Calculated properties

[vdW-DF3-opt2] Ta3Nb4C2N5 (P3m1, No. 156): density of states within about 0.4 eV of the Fermi energy = 0.374 states/eV per atom
[TM] Sn3Ge4 (C2/m, No. 12): density of states within about 0.4 eV of the Fermi energy = 0.068 states/eV per atom
[HSEsol] YAgAl (P31m, No. 157): density of states within about 0.4 eV of the Fermi energy = 0.468 states/eV per atom
[DFT-r2SCAN] Pt5ZnAs (P4/mmm), neutral B interstitial, 28-atom cell: density of states within about 0.4 eV of the Fermi energy = 0.252 states/eV per atom
[SCAN] TiAl3 (I4/mmm, No. 139): density of states within about 0.4 eV of the Fermi energy = 0.368 states/eV per atom
[DFT-r2SCAN] TiAgAl3 (P3m1, No. 156): density of states within about 0.4 eV of the Fermi energy = 0.568 states/eV per atom
[DFT-r2SCAN] C15 TiCo2 (Fd-3m, No. 227), Au_Co center, substitution level 1/16: density of states within about 0.4 eV of the Fermi energy = 1.111 states/eV per atom, spin polarization near E_F = -34.95 %, maximum local spin moment = 1.389 Bohr magnetons
[HSEsol] NbIr (Pmma, No. 51), Cu_Nb center (site 2 of 2), substitution level 1/12: density of states within about 0.4 eV of the Fermi energy = 0.553 states/eV per atom
[DFT-PBEsol] Si2CSn (P2/m, No. 10): density of states within about 0.4 eV of the Fermi energy = 0.098 states/eV per atom
[BEEF-vdW] Nb2CuCS2 (P3m1), W substituting for Nb (3-fold site), 1 in 8: density of states within about 0.4 eV of the Fermi energy = 0.287 states/eV per atom
[DFT (LDA)] Si5C3 (P3m1), neutral Si vacancy (site 3 of 5), 32-atom cell: density of states within about 0.4 eV of the Fermi energy = 0.107 states/eV per atom
[DFT-r2SCAN] K3HfTa2O9 (P-3m1, No. 164): density of states within about 0.4 eV of the Fermi energy = 0.400 states/eV per atom